DFT results

Formula; Symmetry; Case; Theory; Result; measured
SnCdAg₂SeS₃; #7; -; TASK; calculated band gap 1.51 eV; -
copper gallium telluride (CuGaTe₂); #115; temperature: 300; HSE06; HSE06 κph(300 K) along the crystallographic c axis from the Peierls–Boltzmann equation 9.59 W m-1 K-1; CuGaTe2 (chalcopyrite, I-42d): thermal conductivity 0.064 W/(cm K), or 6.4 W/(m K)
Ni₂BaP₃; #63; -; r²SCAN; "mass per unit volume 4.96 g/cm3; ΔE vs. competing phases -14 meV atom⁻¹; cohesive energy Ec 4.41 eV/atom; electronic density of states at the Fermi level N(EF) 0.30 per eV per atom"; -
NbCa₅N₅; #57; temperature: 300, mass of: Nb, mass: 50.9; Boltzmann equation in r²SCAN, with Nb's mass set to 50.9; "average lattice thermal conductivity at 300 K (BTE, r2SCAN) with the atomic mass of one element changed 4.46 W m-1 K-1; lattice thermal conductivity along the most conductive direction at 300 K (BTE, r2SCAN, atomic mass of one element changed) 5.46 W m-1 K-1; r2SCAN BTE phonon thermal conductivity κph in the direction of poorest heat conduction at 300 K, with one element assigned a different mass 3.78 W m-1 K-1; κ_lat anisotropy ratio (max/min) at 300 K from the r2SCAN phonon BTE with mass substitution on a single element 1.45; r2SCAN BTE isotope-pure κph at T = 300 K, averaged over directions, with one element assigned a different mass 4.53 W m-1 K-1; mean relative phonon linewidth at 300 K (BTE, r2SCAN, one element's mass changed) 1.85 %"; -
Y₂SrS₄; #62; temperature: 300, mass of: Sr, mass: 137.3; Boltzmann equation in r²SCAN, with Sr's mass set to 137.3; "off-diagonal share of the phonon thermal conductivity at 300 K from r2SCAN Boltzmann transport with one atomic species assigned a different mass 9.40 %; r2SCAN BTE 4ph share of heat-carrying phonon scattering at T = 300 K with mass substitution on one element 9.3 %; κ-weighted median phonon MFP at 300 K with mass substitution on one element (Boltzmann transport, r2SCAN meta-GGA) 23.2 nm; a-axis lattice thermal conductivity κ_lat at 300 K with mass substitution on one element (r2SCAN, phonon BTE) 1.41 W m-1 K-1; r2SCAN lattice thermal conductivity κ_lat in the b direction at 300 K from the Boltzmann transport equation with one element's mass altered 3.50 W m-1 K-1; κL along c at 300 K (r2SCAN BTE, mass of one atomic species changed) 1.74 W m-1 K-1"; -
Ni₆WTi; #187; -; r²SCAN; formation energy per atom -0.24 eV/atom; -
magnesium metasilicate (MgSiO₃); #61; -; HSE06 with spin-orbit coupling; "Eg,dir − Eg (HSE06+SOC) 0.00 eV; Eg(HSE06) − Eg(HSE06+SOC) 0.00 eV"; -
CuPd₅Mn₂(100); #65; -; r²SCAN; surface energy γ 1.67 J/m²; -